hydroxylated (101) face of α-cristobalite SiO₂ with 4.9 OH nm⁻² present as single silanols, band of the antisymmetric C-H stretch of CH3 bonded to Si (6 modes per cell) at the reacting site before the step O-SiMe3* + BCl3 → O-BCl2* + SiMe3Cl (earlier: SiMe3(NMe2) binds at O-H and loses NMe2 as HNMe2), simulation cell of 1.6 nm² by r²SCAN+rVV10 (remark: such values missed their lab check in r2SCAN+rVV10) -> lowest harmonic normal-mode frequency within the band 3089 cm⁻¹, maximum harmonic wavenumber among the band's modes 3098 cm⁻¹, harmonic wavenumber for polarization perpendicular to the surface 3097 cm⁻¹, ω_harm (E ∥ surface) 3091 cm⁻¹